clean Si(001)-2×1, strained by +3.0% in its plane, reaction BH3(g) → BH2* + H* (dissociative adsorption) at the two atoms of one dimer (bare Si and bare Si), 2.51 nm² cell / RPBE//r²SCAN+rVV10 (remark: not checked against measurements) / E_ads before reaction (negative = bound): -1.73 eV / reaction energy ΔE, separated reactants → product: -1.69 eV
β-Si3N4(0001) with 6.0 surface NH2 and 6.0 surface NH species per square nanometre, reaction N-Hf(NMe2)3* + N2H4 → N-Hf(NMe2)2(NHNH2)* + HNMe2 (co-reactant's ligand exchange; following N-H* + Hf(NMe2)4 → N-Hf(NMe2)3* + HNMe2; the grafted Hf is bonded to one NH and one NH2 of the surface), 1.50 nm² cell / ωB97M-V//r²SCAN+rVV10 (remark: not checked against measurements) / E_ads before reaction (negative = bound): -0.87 eV / reaction energy after desorption of the gaseous product, relative to the separated reactants: -0.14 eV / ΔE_rxn from the separated reactants to the separated products, at the most favourable site found: -0.33 eV / pre-desorption reaction energy, from separated reactants to adsorbed products: -0.65 eV / desorption energy of the gaseous product: 0.51 eV
alpha-cristobalite SiO2 (101) surface, single silanol coverage 4.9 /nm², reaction O-Ru(C5H5)* + H2 → O-RuH* + CpH (co-reactant's ligand exchange; following O-H* + RuCp2 → O-Ru(C5H5)* + CpH; the grafted Ru is bonded to one O and one OH of the surface), 1.63 nm² cell / r²SCAN+rVV10 (remark: not checked against measurements) / E_ads before reaction (negative = bound): -0.42 eV / reaction energy after desorption of the gaseous product, relative to the separated reactants: 2.77 eV / ΔE_rxn from the separated reactants to the separated products, at the most favourable site found: 2.68 eV / pre-desorption reaction energy, from separated reactants to adsorbed products: 0.12 eV / desorption energy of the gaseous product: 2.66 eV
N-adatom 2×2 surface of GaN(0001), covered with H, reaction CH3(g) + H* → CH4(g) (abstraction by a radical) at a surface N adatom, 1.05 nm² cell / r²SCAN+rVV10 (remark: not checked against measurements; an electron probably moves on adsorption; the surface has already gained unpaired spins) / E_ads before reaction (negative = bound): -0.98 eV